Calculated properties

Crystal, Symmetry, System, Theory, Remark, Result
K3ReO2(CN)4, P-1, electrons, HSE06 with spin–orbit coupling, "The electrons are so heavy that they may hop rather than move in bands, which the calculation assumes", maximum S²σ/τ at room temperature 3.1 ×10¹⁰ W/(m K² s); maximum S²σ/τ at 600 K 1.9 ×10¹⁰ W/(m K² s); maximum S²σ/τ at 900 K 1.5 ×10¹⁰ W/(m K² s)
kesterite SnZnCu2Se4, -, p-type carriers, r2SCAN with spin–orbit coupling, "The undoped crystal's own electrons and holes change the coefficient by 10 μV/K or more up to 10¹⁹ per cm³ at 300 K, up to 10²⁰ at 600 K and up to 10²⁰ at 900 K, and the second set's often at heavier doping and lower temperature too. Those values, of which some even have their sign reversed, hang on the gap, and on giving electrons and holes the same relaxation time. r2SCAN usually makes a gap too narrow. HSE06 gives these bands a gap of 0.75 eV", peak thermoelectric power factor per relaxation time at room temperature for a thermopower magnitude of 100 μV/K or more 13 ×10¹⁰ W/(m K² s)
SnCdAg2S4, Pmn2_1, p-type carriers, HSE06 with spin–orbit coupling, -, maximum S²σ/τ at room temperature 6.3 ×10¹⁰ W/(m K² s); maximum S²σ/τ at 600 K 23 ×10¹⁰ W/(m K² s); maximum S²σ/τ at 900 K 40 ×10¹⁰ W/(m K² s)
PtNa2O2, Immm, p-type carriers, r2SCAN with spin–orbit coupling, -, maximum S²σ/τ at room temperature 36 ×10¹⁰ W/(m K² s); maximum S²σ/τ at 600 K 57 ×10¹⁰ W/(m K² s); maximum S²σ/τ at 900 K 63 ×10¹⁰ W/(m K² s)
WBiSbO6, C2, CB electrons, r2SCAN with spin–orbit coupling, -, maximum S²σ/τ at room temperature 6.7 ×10¹⁰ W/(m K² s); maximum S²σ/τ at 600 K 13 ×10¹⁰ W/(m K² s); maximum S²σ/τ at 900 K 20 ×10¹⁰ W/(m K² s)
Zr2Lu2O7, C2/m, CB electrons, r2SCAN with spin–orbit coupling, -, maximum S²σ/τ at room temperature 2.9 ×10¹⁰ W/(m K² s); maximum S²σ/τ at 600 K 8.0 ×10¹⁰ W/(m K² s); maximum S²σ/τ at 900 K 14 ×10¹⁰ W/(m K² s)
SnSbBS4, P21, holes, HSE06 with spin–orbit coupling, -, maximum S²σ/τ at room temperature 7.7 ×10¹⁰ W/(m K² s); maximum S²σ/τ at 600 K 15 ×10¹⁰ W/(m K² s); maximum S²σ/τ at 900 K 21 ×10¹⁰ W/(m K² s)
antiperovskite AlDy3C, -, CB electrons, r2SCAN with spin–orbit coupling, "The undoped crystal's own electrons and holes change the coefficient by 10 μV/K or more up to 10²⁰ per cm³ at 300 K, up to 10²⁰ at 600 K and up to 10²¹ at 900 K, and the second set's often at heavier doping and lower temperature too. Those values hang on the overlap, and on giving electrons and holes the same relaxation time. r2SCAN can close a real gap. In the DFT code and without spin-orbit coupling, HSE06 gives these bands no gap", maximum S²σ/τ at room temperature 9.2 ×10¹⁰ W/(m K² s); maximum S²σ/τ at 600 K 20 ×10¹⁰ W/(m K² s); maximum S²σ/τ at 900 K 29 ×10¹⁰ W/(m K² s)
Rb2SiAs2, Ibam, holes, r2SCAN with spin–orbit coupling, -, maximum S²σ/τ at room temperature 6.1 ×10¹⁰ W/(m K² s); maximum S²σ/τ at 600 K 16 ×10¹⁰ W/(m K² s); maximum S²σ/τ at 900 K 23 ×10¹⁰ W/(m K² s)
zeta-V2O5, -, p-type carriers, r2SCAN with spin–orbit coupling, "The holes are so heavy that they may hop rather than move in bands, which the calculation assumes", maximum S²σ/τ at room temperature 6.5 ×10¹⁰ W/(m K² s); maximum S²σ/τ at 600 K 8.1 ×10¹⁰ W/(m K² s); maximum S²σ/τ at 900 K 10 ×10¹⁰ W/(m K² s)
SrBa2O3, P-3m1, CB electrons, r2SCAN with spin–orbit coupling, -, maximum S²σ/τ at room temperature 11 ×10¹⁰ W/(m K² s); maximum S²σ/τ at 600 K 30 ×10¹⁰ W/(m K² s); maximum S²σ/τ at 900 K 52 ×10¹⁰ W/(m K² s)
Bi2TiO5, Cmc21, holes, HSE06 with spin–orbit coupling, -, maximum S²σ/τ at room temperature 9.3 ×10¹⁰ W/(m K² s); maximum S²σ/τ at 600 K 19 ×10¹⁰ W/(m K² s); maximum S²σ/τ at 900 K 23 ×10¹⁰ W/(m K² s)
BeCd2O3, Cmc2_1, CB electrons, r2SCAN with spin–orbit coupling, -, maximum S²σ/τ at room temperature 2.1 ×10¹⁰ W/(m K² s); maximum S²σ/τ at 600 K 5.7 ×10¹⁰ W/(m K² s); maximum S²σ/τ at 900 K 10 ×10¹⁰ W/(m K² s)
MgTeO3, Pnma, CB electrons, HSE06 with spin–orbit coupling, -, maximum S²σ/τ at room temperature 18 ×10¹⁰ W/(m K² s); maximum S²σ/τ at 600 K 38 ×10¹⁰ W/(m K² s); maximum S²σ/τ at 900 K 52 ×10¹⁰ W/(m K² s)
V2SnSrO8, C2/c, CB electrons, r2SCAN with spin–orbit coupling, -, maximum S²σ/τ at room temperature 15 ×10¹⁰ W/(m K² s); maximum S²σ/τ at 600 K 22 ×10¹⁰ W/(m K² s); maximum S²σ/τ at 900 K 23 ×10¹⁰ W/(m K² s)
Mg2Pb, Fm-3m, holes, HSE06 with spin–orbit coupling, -, maximum S²σ/τ at room temperature 2.3 ×10¹⁰ W/(m K² s); maximum S²σ/τ at 600 K 9.2 ×10¹⁰ W/(m K² s); maximum S²σ/τ at 900 K 20 ×10¹⁰ W/(m K² s)